First-principles data

formula & symmetry & functional & remark & volume per atom [Å³/atom] \\
\hline
SnPt$_{3}$Te$_{8}$ & P2/m, No. 10 & PBEsol & doubtful: it relaxed to a cell whose proportions differ from the given one's by over 8% & 26 \\